Simulation summary

Pb2As2O7 (space group C2/m, no. 12)
functional: HSE
net magnetic moment μ: 0.00 μB/atom

NaCu3S2 (space group P-42m, no. 111)
functional: GGA-PBEsol
net magnetic moment μ: 0.00 μB/atom